According to HSE, AgLaBaS3 (#63) has a volume of 26.4 Å³ per atom. At the HSE level, Ti6Ru2CoNiCu2 (I4mm) shows a volume of 13.9 Å³ per atom.